## SrGaF5 in C2/c
r2SCAN results
electron mass (at 5° from c): 0.57 m_e
electron mass (at 5° from the normal to the bc plane): 0.58 m_e
electron mass (along b): 0.61 m_e

## NaSr3SbO6 in R-3c
r2SCAN results
electron mass (in the ab plane): 0.43 m_e
electron mass (along c): 0.40 m_e